{"compound": "dissociative electron capture by gaseous IF₃ to give IF₂⁻ and atomic fluorine", "method": "PBE0-D3(BJ)//ωB97X-D3(BJ)", "remark": "not checked against measurements", "0 K thermochemical limit for the reaction [eV]": -1.05}
{"compound": "α-quartz SiO₂(0001) surface with 9.7 geminal OH groups per nm²", "system": "etch step (*O)2SiF2 + Cl2(g) → (*O)SiClF2 + *OCl (Cl2 breaking the Si-O back bond), 1.44 nm² supercell", "method": "HSE06-D3(BJ)//r2SCAN+rVV10", "remark": "a ligand bridges two atoms, which the equation doesn't show", "computed Eg of the thin slab with adsorbed products, surface states included [eV]": 5.90}
{"compound": "aqueous reaction H3PO4 + Sn(OH)2(CH3)(OSn(OH)2(CH3)) → Sn(OH)3(CH3) + Sn(OH)2(CH3)(OP(O)(OH)2)", "system": "non-ionized species at 1 mol·L⁻¹ in pure water, solvent not modeled explicitly", "method": "DLPNO-CCSD(T)/CBS//B3LYP-D4 plus ωB97M-V/SMD solvation", "remark": "checked against only a few measurements", "Gibbs free energy of reaction at 25 °C [kJ mol⁻¹]": -24.6}
{"compound": "Rh(C₂H₅)Cl₂ on Rh(111)", "method": "optB88-vdW//rev-vdW-DF2", "remark": "the same calculation in rev-vdW-DF2 missed its lab check", "energy of formation from Rh(s), CH₄(g), HCl(g) and H₂(g) [eV]": -0.40}
{"compound": "the gas-phase reaction Sn(NEtMe)2 → SnH(NEtMe) + MeN=CHMe", "method": "transition-state theory on r2SCAN-D4//PBE0-D3(BJ)", "remark": "not checked against measurements", "log10 k_uni (s⁻¹) in the high-pressure limit at 200 °C": 0.1, "log10 k_uni (s⁻¹) in the high-pressure limit at 300 °C": 2.4, "log10 k_uni (s⁻¹) in the high-pressure limit at 400 °C": 4.1}
{"compound": "clean ruthenium (0001) surface", "system": "reaction Hf(MeCp)2Me(OMe) → C14H19HfO* + H* (by C-H scission; Hf(MeCp)2Me(OMe) = methoxo(methyl)bis(methylcyclopentadienyl)hafnium) at a full inhibitor layer of trimethoxy(propyl)silane (bound by Si(nPr)(OMe)3 → SiC6H15O3* + ½ H2; 1.9 per nm²), 1.57 nm² supercell, gas pressure 10 Pa", "method": "transition-state theory on optB88-vdW//r2SCAN+rVV10", "remark": "not checked against measurements; a product has no bond to the surface, and might desorb; assumes that the H is carried off; with estimated vibrations", "log₁₀ of the net reaction rate per surface site (s⁻¹) at 150 °C, side reactions ignored": -18.4, "log₁₀ of the net reaction rate per surface site (s⁻¹) at 250 °C, side reactions ignored": -15.8, "log₁₀ of the net reaction rate per surface site (s⁻¹) at 350 °C, side reactions ignored": -13.9}
{"compound": "*SiHBr → *SiBr + *H on NbSi₂(101̄2) (Si-terminated)", "method": "rev-vdW-DF2", "remark": "not checked against measurements", "ΔEr (each adsorbed species calculated separately) [eV]": -0.45}
{"compound": "the intermediate in the aqueous oxidation of the Si-Si bond of SiH(OSiH3)(SiH3)-SiH3 (a cluster model of silicon's native oxide) by HO2⁻", "system": "3 further explicit waters, etchant at 1 mol/L, multistep oxidation; at this point: adduct", "method": "B3LYP-D4/C-PCM", "Si–Si distance to the leaving group [Å]": 2.365}
{"compound": "the gas-phase dissociative electron attachment e⁻ + CH2FCF2 → C2HF3 + H⁻", "system": "parent molecule: 1,1,2-trifluoroethyl radical", "method": "B2GP-PLYP-D3(BJ)//ωB97X-D3(BJ)", "remark": "not checked against measurements", "0 K thermochemical limit for the reaction [eV]": 1.33}
{"compound": "reaction Ir(Cp)* + H* → Ir* + CpH* on Ir(211)", "method": "harmonic transition-state theory on RPBE//rev-vdW-DF2", "remark": "the saddle is mainly another motion than the bond's breaking", "log10 of the forward rate coefficient in s⁻¹ per surface site at 200 °C, for unit coverages of the reactants": -5.5, "log10 of the forward rate coefficient in s⁻¹ per surface site at 300 °C, for unit coverages of the reactants": -2.4, "log10 of the forward rate coefficient in s⁻¹ per surface site at 400 °C, for unit coverages of the reactants": -0.2, "log10 of the backward rate constant in site⁻¹ s⁻¹ at 300 °C and unit coverages": 0.7}
{"compound": "Al-doped orthorhombic Pbcn HfO₂ with 6.25% of cation sites doped and charge-compensating O vacancies on 1.56% of O sites", "system": "epitaxially strained to the (001) plane of the polar phase at -3% biaxial strain, in its own lowest-energy orientation, single Hf₃₀Al₂O₆₃ SQS", "method": "r2SCAN+rVV10", "cell volume normalised by the number of cation sites [Å3]": 35.22, "mean biaxial stress (tension positive) [GPa]": -5.5}
{"compound": "a-In-Ga-O (cation ratio In:Ga = 1:5)", "system": "In atom (with a share of the trapped electrons; neighbours O at 2.17, 2.18, 2.24, 2.34 and 2.48 Å; nearest metal In at 2.77 Å; 2.74 Å from the defect) at interstitial H (charge -1; as a hydroxyl; nearest metals Ga at 2.4 Å, Ga at 2.7 Å, In at 2.7 Å, Ga at 2.9 Å and Ga at 3.6 Å)", "method": "HSE06 on r2SCAN geometries", "remark": "such values missed their lab check, which had only other elements; a learned potential made the glass; metals trap two of the electrons, and in HSE06 such forms are almost never as stable as charge +1; includes a lasting rearrangement of the glass", "nuclear quadrupole interaction constant C_Q(¹¹⁵In) [MHz]": -319, "electric field gradient asymmetry parameter": 0.46}
{"compound": "bare Cu(111) substrate", "system": "ordered monolayer of the phosphonic acid C8H19O3P (R-PO(OH)2 → RPO3* + H2, R = octyl), 5.21 molecules/nm², 2 per cell", "method": "rev-vdW-DF2", "remark": "not checked against measurements", "surface work function prior to functionalisation [eV]": 5.07}
{"compound": "a-In-Zn-O (cation ratio In:Zn = 1:5)", "system": "O atom (neighbours Zn at 1.94 Å (which has 4 O), In at 2.10 Å (5 O), In at 2.16 Å (5 O), Zn at 2.21 Å (4 O); 2.56 Å from the defect) at interstitial H (charge -1; as H on metal; nearest metals Zn at 1.6 Å, In at 2.1 Å, Zn at 2.6 Å, Zn at 3.2 Å and Zn at 3.2 Å)", "method": "r²SCAN", "remark": "such values missed their lab check; a learned potential made the glass; usually not the lowest form at this charge", "¹⁷O C_Q [MHz]": 3.31, "electric field gradient asymmetry parameter": 0.83}
{"compound": "the gas-phase dissociative electron attachment e⁻ + Ru(allyl)2 → Ru(allyl)⁻ + allyl", "method": "r2SCAN-D4//ωB97X-D3(BJ)", "remark": "not checked against measurements; a ground state's spin is unsure; lacks the spin-orbit correction", "0 K thermochemical limit for the reaction [eV]": 2.66}
{"compound": "(2×1) Si(100) with H on every dimer atom, one each", "system": "etch step (*Si)2(*SiH)SiCl + Cl2(g) → (*Si)2SiCl2 + *SiHCl (Cl2 breaking the Si-Si dimer bond), surface unit cell of 1.18 nm²", "method": "r2SCAN+rVV10", "Si-Cl distance at the transition state (a bond that the reaction forms, shorter of two) [Å]": 2.68, "Si-Cl distance at the transition state (a bond that the reaction forms, longer of two) [Å]": 4.71, "Cl-Cl distance at the transition state, a bond that the reaction breaks [Å]": 2.18, "Si-Si distance at the transition state, a bond that the reaction breaks [Å]": 2.63, "ν_imag of the transition state (lower bound) [cm-1]": 107}
{"compound": "TiSi₂", "space_group": "Fddd, no. 70", "system": "magnesium substituting for silicon (MgSi), chemical potentials bounded by the elemental phases or spontaneous vacancy formation, competing compounds not considered", "method": "RPBE on r2SCAN geometries", "remark": "not checked against measurements", "E_sol(Mg), Ti-rich, μ_Mg = E_bulk(Mg) [eV]": 0.77, "E_sol(Mg), Si-rich, μ_Mg = E_bulk(Mg) [eV]": 1.55}
{"compound": "dissociation of cyclo[CH₂CH₂CH₂CH₂CH₂CH₂]* into cyclo[CH₂CH₂CH₂CH₂CH₂CH]* and H* on the Si-terminated (112) surface of tetragonal MoSi₂", "method": "harmonic transition-state theory on RPBE//rev-vdW-DF2", "log10 of the backward rate constant in site⁻¹ s⁻¹ at 300 °C and unit coverages": -3.4, "log10 of the reactive sticking coefficient at 300 °C": -17.0}
{"compound": "Mo/o-Hf₀.₅Zr₀.₅O₂/Mo stack in short circuit ((001)-oriented Pca2_1 film, (110)-oriented metal)", "system": "8 cation planes thick, ordered alloy, bcc Mo strained to fit the film, abrupt single-domain model, polarization counted from cubic fluorite, with 1/2 O added for each outermost cation at its top interface, polarized away from the top interface, at the interface that the polarization points away from", "method": "r2SCAN+rVV10", "remark": "not checked against measurements", "N_contacts/A for O(film)–Mo(electrode) [per nm²]": 29.0, "shortest distance from a film oxygen atom to an electrode molybdenum atom [Å]": 2.05, "mean contact distance d(O_film–Mo_electrode) [Å]": 2.19, "N_contacts/A for Zr(film)–Mo(electrode) [per nm²]": 12.6, "shortest distance from a film zirconium atom to an electrode molybdenum atom [Å]": 3.00, "mean contact distance d(Zr_film–Mo_electrode) [Å]": 3.57}
{"compound": "amorphous oxide with a metal composition of In:Ga:Zn = 1:1:2", "system": "O atom (bonded to 2 In and 2 Zn; 3.44 Å from the defect) at interstitial H (charge +1; as a hydroxyl; nearest metals Zn at 2.4 Å, Zn at 2.6 Å, Zn at 2.9 Å, In at 2.9 Å and In at 3.4 Å)", "method": "r²SCAN", "remark": "such values missed their lab check; a learned potential made the glass", "¹⁷O C_Q [MHz]": 1.98, "electric field gradient asymmetry parameter": 0.76}
{"compound": "bixbyite In₂O₃", "space_group": "Ia3̄, no. 206", "system": "hydrogen at an interstitial site adjacent to fluorine at an interstitial site (Hᵢ–Fᵢ), charge +1, spin 1/2, about C1 symmetry, nucleus: In with 6 O at 2.10 to 2.22 Å, 2.22 Å from the atom with the most spin", "method": "HSE06", "remark": "the defect's images may have set the spin's place", "indium-115 quadrupole coupling constant eQV_zz/h [MHz]": -135, "asymmetry parameter η": 0.21, "Voronoi atomic spin population ρ [electrons]": -0.002, "s-orbital spin population in the atom's PAW sphere [electrons]": -0.009, "atomic p spin population ρp (PAW sphere) [electrons]": -0.003, "d-projected spin magnetization within the atom's PAW sphere [electrons]": 0.010}
{"compound": "single interstitial Ru atom in a-Y₂Si₂O₇", "system": "charge state +4, EF at midgap, averaged over the lowest-energy site of each cell", "method": "r²SCAN", "remark": "not checked against measurements; a learned potential made the glass", "heat of solution relative to bulk Ru [eV]": 5.97, "incorporation energy relative to an isolated Ru atom [eV]": -0.31}
{"compound": "wurtzite GaN co-doped with Mg (8.33% of cation sites) and Hf (8.33% of cation sites)", "system": "(0001) layer biaxially strained by +2%, one Ga₄₀Mg₄Hf₄N₄₈ quasirandom cell, no configurational averaging", "method": "r2SCAN+rVV10", "average Z*_Born(Ga) for directions perpendicular to c [e]": 2.69, "mean c-axis Born effective charge of Ga [e]": 2.80, "average Z*_Born(Mg) for directions perpendicular to c [e]": 1.88, "mean c-axis Born effective charge of Mg [e]": 2.11, "average Z*_Born(Hf) for directions perpendicular to c [e]": 3.47, "mean c-axis Born effective charge of Hf [e]": 4.19}
{"compound": "AlN", "system": "Bi atom occupying an Al lattice site", "method": "DD-RSH-CAM", "nearest-neighbour Bi–N distance, charge state -4 [Å]": 2.33, "magnitude of the Bi displacement from its lattice site for defect charge -4 [Å]": 0.48}